DFT results

compound  symmetry  theory  calculated band gap [eV]
NaLuF4  #62  DFT-HSE06  9.61
CuGeSbTeSe2  #160  DFT-HSE06  0.54